DFT results

When CaCu$_{5}$O$_{6}$ (P4$_{2}$/mmc, No. 131) is calculated with r²SCAN+U, the energy by which the lowest altermagnetic ordering is favored over its best non-AM competitor is -4.8 meV per magnetic atom. We ran r²SCAN+U on MnScF$_{6}$ (C2/c, No. 15) and found that its energy by which the lowest altermagnetic ordering is favored over its best non-AM competitor is -7.0 meV per magnetic atom. When SrCoAs$_{2}$O$_{7}$ (P2$_{1}$/c, No. 14) is calculated with r²SCAN+U, the energy by which the lowest altermagnetic ordering is favored over its best non-AM competitor is -0.1 meV per magnetic atom. When Ti2TcO6 (P-421m) is calculated with r²SCAN+U, the energy by which the lowest altermagnetic ordering is favored over its best non-AM competitor is -0.1 meV per magnetic atom. When Cu$_{2}$ThO$_{4}$ (P4$_{2}$/nnm, No. 134) is calculated with r²SCAN+U, the energy by which the lowest altermagnetic ordering is favored over its best non-AM competitor is -2.4 meV per magnetic atom. We ran r²SCAN+U on CoTeO$_{4}$ (I4$_{1}$md, No. 109) and found that its energy by which the lowest altermagnetic ordering is favored over its best non-AM competitor is -5.0 meV per magnetic atom.